| formula | symmetry | theory | result |
|---|---|---|---|
| GaLiSiTe4 | I-4, #82 | DFT-HSE06 | volume 32.0 Å³ per atom |
| Ra2Rh5B4 (radium rhodium boride) | Fmmm, #69 | DFT-PBE | magnetic moment 0.00 μB per atom |
| InSbTe3 | P3m1, #156 | r2SCAN+rVV10 | magnetic moment 0.00 μB per atom |
| La3Rh4Ge16 (lanthanum rhodium germanide) | I4/mmm, #139 | DFT-r2SCAN | formation energy -0.45 eV per atom |
| RbZn4P3 (rubidium zinc phosphide) | P4/mmm, #123 | DFT-HSE06 | formation energy -0.39 eV per atom |
| RbNaI2 (rubidium sodium iodide) | R-3m, #166 | DD-RSH-CAM with spin-orbit coupling | computed band gap 5.94 eV |
| KPbLaF6 (potassium lead lanthanum fluoride) | P-6, #174 | DFT-HSE06 | computed band gap 6.52 eV |
| AuGaTe2 (gold gallium telluride) | I-42d, #122 | r2SCAN+rVV10 | density 7.32 g/cm³; energy above competing phases 34 meV/atom; cohesive energy 3.19 eV/atom; states at Fermi level 0.00 per eV per atom |
| dolomite-type BaTiB2O6 | - | DFT-r2SCAN | electronic permittivity 3.85 |
| Ra-Ac-Ir-Pt compound RaAcIrPt | P3m1, #156 | linear response in PBEsol | electron-phonon coupling λ 0.18 |
| CaSnO3 (calcium tin oxide) | R3c, #161 | DFT-r2SCAN | electronic permittivity 3.90; lowest optical vibration at Γ 167 cm⁻¹; highest vibration at Γ, with the longitudinal shift 736 cm⁻¹; mean frequency of the polar vibrations 227 cm⁻¹ |
| PbGe3Te4 | R3m, #160 | DFT-HSE06 | computed band gap 1.01 eV |